According to PBEsol, a neutral Al-on-Au antisite (AlAu) (5-fold site) in tetragonal Ca<sub>2</sub>Au<sub>3</sub>Zn<sub>4</sub>Al (P-4m2) (30-atom supercell, elemental reference states) has a formation energy of 1.06 eV.

According to HISS, the (11-20) surface plane of trigonal CoAs<sub>2</sub>O<sub>6</sub> (P-31m) (7.2 Å thick layer) (remark: not the ground state) has a largest spin moment on one atom of 2.727 μB.

According to PBEsol, MoCrC (P3m1) has a density of states within about 0.4 eV of the Fermi level of 0.708 states/eV per atom.

At the PBEsol level, Sr substituting for Ba in Ba2BiTaO6 (C2/m) (1 in 8) shows a substitution energy of 0.12 eV.

At the PBEsol level, tetragonal TiIr<sub>2</sub>Ga (I4/mmm) shows a formation energy of -0.79 eV/atom.

According to DSH, a neutral O interstitial (O<sub>i</sub>) in trigonal Ac<sub>2</sub>O<sub>3</sub> (P-3m1) (30-atom simulation cell) has a theoretical widest gap near the Fermi level of 6.097 eV and a theoretical gap between filled and empty levels of 6.097 eV.

At the r²SCAN level, a substitutional Zn impurity at the Pd site (ZnPd) (next to 8 Zr) in tetragonal HfZr<sub>3</sub>Pd<sub>2</sub> (P4mm) (1 out of 8) shows a density of states within about 0.4 eV of the Fermi level of 0.676 states/eV per atom.

At the GW (G₀W₀@r²SCAN) level, AlNbO4 (P21212) shows a theoretical band gap of 3.99 eV.